{"compound": "reaction Cu(hfac)(cod)(g) + AlH3(N(CH3)3)(g) → Cu(s) + AlH2(hfac)(g) + cod(g) + N(CH3)3(g) + 1/2 H2(g)", "system": "cod: 1,5-cyclooctadiene, hfac: hexafluoroacetylacetonate", "method": "optB88-vdW//rev-vdW-DF2", "remark": "this method missed its lab check, putting depositions too far uphill", "reaction energy (electronic) [eV]": -0.90, "reaction free energy ΔG(T = 200 °C, p_i = 1 bar for each gas) [eV]": -2.06, "reaction free energy ΔG(T = 300 °C, p_i = 1 bar for each gas) [eV]": -2.28, "reaction free energy ΔG(T = 400 °C, p_i = 1 bar for each gas) [eV]": -2.51}
{"compound": "deposition of one formula unit of solid CoSi₂ from one CoH(PF₃)₄(g) and 4 SiH₃Cl(g), releasing 4 PF₃(g), 2 SiCl₂(g) and 13/2 H₂(g)", "method": "RPBE//rev-vdW-DF2", "remark": "this method missed its lab check, putting depositions too far uphill", "reaction energy (electronic) [eV]": 2.74, "reaction free energy ΔG(T = 200 °C, p_i = 1 bar for each gas) [eV]": -2.60, "reaction free energy ΔG(T = 300 °C, p_i = 1 bar for each gas) [eV]": -3.59, "reaction free energy ΔG(T = 400 °C, p_i = 1 bar for each gas) [eV]": -4.58}